Calculated properties

Within r2SCAN+rVV10, a c-ZrO2 (111) slab in vacuum (Fm-3m, 8 cation layers) (bare, held to its symmetry) (remark: not checked against measurements; keeps its phase only while its symmetry is held) is found to have a mean cation Bader charge Q_B in cation layer 1 from the surface, averaged over the upper and lower faces of 2.69 e, a mean cation Bader charge Q_B in cation layer 2 from the surface, averaged over the upper and lower faces of 2.72 e, a mean cation Bader charge Q_B in cation layer 3 from the surface, averaged over the upper and lower faces of 2.72 e and a mean cation Bader charge Q_B in cation layer 4 from the surface, averaged over the upper and lower faces of 2.72 e.